DFT results

surface-bound CH₃CHCH₂ on (101̄1)-oriented hexagonal MoSi₂ with silicon termination was studied in rev-vdW-DF2 (remark: this method missed its lab check), where its adsorption energy (negative if bound) equals -1.40 eV and its formation energy (against CH4(g) and H2(g)) equals 1.43 eV.

Within transition-state theory on r2SCAN+rVV10, Mo(C6H6)2 adsorbed on bare Mo(110) (1.12 nm² cell, gas at 10 Pa) (remark: a structure isn't fully relaxed; crowded by its periodic images; the adsorbed molecule has a nearly broken bond) is found to have a log10 of the equilibrium fractional coverage by the intact molecule, ignoring reactions (250 °C) of 0.0.

interstitial O in amorphous In-Ga-Zn-O with an In:Ga:Zn atomic ratio of 3:1:1 (site with a peroxide configuration at q = 0, one O bonded to two In (2.11, 2.11 Å), the other to Zn (2.06 Å) and In (2.15 Å)) was studied in hybrid DFT (HSE06) (remark: a learned potential made the glass; not checked against measurements, and a related check on crystals missed; a single hole may be bound too weakly; one site in one model; a lower form of another sort isn't counted), where its transition level below conduction band (0/-1) equals 0.09 eV, its transition level below conduction band (-1/-2) equals 1.51 eV, its transition level above valence band (0/-1) equals 2.12 eV and its transition level above valence band (-1/-2) equals 0.71 eV.

B-doped wurtzite GaN with B on 4.17% of cation sites (ε = -2% (biaxial), (0001) film, Ga₄₆B₂N₄₈ SQS supercell, collective wurtzite-to-wurtzite inversion via the layered-hexagonal geometry) was studied in HSE06 on r2SCAN+rVV10 geometries, where its calculated band gap (at the transition state) equals 3.46 eV.

Al(iBu)3 adsorbed on bare Cu(111) (molecularly adsorbed at 0.67 per nm²) was studied in r2SCAN+rVV10, where its net Bader charge on the adsorbate equals 0.01 e and its work function change on adsorption equals -0.44 eV.

Within LAK ΔSCF on r2SCAN geometries, a metal with a share of the trapped electrons at an O vacancy holding one H (charge -1; with two electrons trapped on metals) in amorphous indium zinc oxide with an atomic In:Zn ratio of 1:3 (remark: not checked against measurements; a learned potential made the glass; most sites may ionize in a larger cell; some sites include a lasting rearrangement of the glass; most sites are probably less stable than at charge +1) is found to have a scatter (1σ) of the core-level In 3d binding-energy shift (over 5 sites where that is In) of 0.22 eV and a scatter (1σ) of the core-level Zn 2p binding-energy shift (over 10 sites where that is Zn) of 0.32 eV.

F on O's site next to interstitial H in Si2N2O in Cmc21 (charge -1, spin 1/2, about Cs symmetry, nucleus: N with 3 Si at 1.71 to 1.81 Å, 1.81 Å from the atom with the most spin, mean of 2 alike) was studied in hybrid DFT (HSE06) (remark: this charge is never the stable one), where its net p spin on the atom (in its PAW sphere) equals 0.011 electrons.

Within hybrid DFT (HSE06), the Pt_Ge defect in Ge (total magnetization (μB): 0 for q = 0, 1 for q = -1) (remark: the spin is unsure) is found to have a mass-weighted displacement ΔQ between the charge states (0/-1) of 5.73 amu^½ Å and a largest displacement of an atom between the charge states (0/-1) of 0.21 Å.